Simulation summary

Calculations on Zr₂As₂SeS (Imm2, #44) with r2SCAN yield a wavelength of the reflectance dip of 450 nm and a R at the reflectance dip of 41 %.
Calculations on Sc₂TiIr₃ (Cmmm, #65) with r2SCAN yield a wavelength of the reflectance dip of 480 nm and a R at the reflectance dip of 43 %.
With r2SCAN, we obtain for Ca₅Al₂Sn₅ (C2/m, #12) a wavelength of the reflectance dip of 650 nm and a R at the reflectance dip of 52 %.
With r2SCAN, we obtain for TaFe4Al (F-43m) a wavelength of the reflectance dip of 600 nm and a R at the reflectance dip of 54 %.
With r2SCAN, we obtain for Sc₂AgZn₂ (P4/mbm, #127) a wavelength of the reflectance dip of 560 nm and a R at the reflectance dip of 46 %.
Calculations on BaPd₄Zn₈ (I4/mmm, #139) with r2SCAN yield a wavelength of the reflectance dip of 420 nm and a R at the reflectance dip of 47 %.
Calculations on BiZn₂IrO₈ (Cmmm, #65) with r2SCAN yield a wavelength of the reflectance dip of 500 nm and a R at the reflectance dip of 30 %.
With r2SCAN, we obtain for Ti₂AgZn (P4/mmm, #123) a wavelength of the reflectance dip of 570 nm and a R at the reflectance dip of 50 %.
Calculations on Ca₂Mg (I4/mmm, #139) with r2SCAN yield a wavelength of the reflectance dip of 420 nm and a R at the reflectance dip of 50 %.
Calculations on Zr₄ZnGa (I422, #97) with r2SCAN yield a wavelength of the reflectance dip of 620 nm and a R at the reflectance dip of 56 %.
With r2SCAN, we obtain for LaIrGe₂ (Immm, #71) a wavelength of the reflectance dip of 580 nm and a R at the reflectance dip of 41 %.
With r2SCAN, we obtain for PrB₂C₂ (P4/mbm, #127) a wavelength of the reflectance dip of 520 nm and a R at the reflectance dip of 19 %.
Calculations on CaNb2Ru3 (P4/mmm) with r2SCAN yield a wavelength of the reflectance dip of 500 nm and a R at the reflectance dip of 54 %.
With r2SCAN, we obtain for BaPdPtGa₃ (Cmcm, #63) a wavelength of the reflectance dip of 630 nm and a R at the reflectance dip of 51 %.
Calculations on Fe₈Ir (I4/mmm, #139) with r2SCAN yield a wavelength of the reflectance dip of 400 nm and a R at the reflectance dip of 49 %.
Calculations on LaZn3Si2 (C2/m) with r2SCAN yield a wavelength of the reflectance dip of 480 nm and a R at the reflectance dip of 53 %.
With r2SCAN, we obtain for BiNiSe (P213) a wavelength of the reflectance dip of 630 nm and a R at the reflectance dip of 51 %.
Calculations on La3CO2 (Immm) with r2SCAN yield a wavelength of the reflectance dip of 400 nm and a R at the reflectance dip of 16 %.
With r2SCAN, we obtain for Y₅MgRh₆ (Immm, #71) a wavelength of the reflectance dip of 440 nm and a R at the reflectance dip of 32 %.
With r2SCAN, we obtain for Ca₂Ir₂Sn (Immm, #71) a wavelength of the reflectance dip of 510 nm and a R at the reflectance dip of 41 %.
With r2SCAN, we obtain for TiNiGe2 (P4/nmm) a wavelength of the reflectance dip of 640 nm and a R at the reflectance dip of 53 %.
Calculations on Ba₂Pt₄AuGe₃ (P4̄m2, #115) with r2SCAN yield a wavelength of the reflectance dip of 460 nm and a R at the reflectance dip of 40 %.
Calculations on Dy₄Co₃Ga₁₆ (P4/mmm, #123) with r2SCAN yield a wavelength of the reflectance dip of 570 nm and a R at the reflectance dip of 57 %.
Calculations on ThRu₂SiC (Cmcm, #63) with r2SCAN yield a wavelength of the reflectance dip of 600 nm and a R at the reflectance dip of 48 %.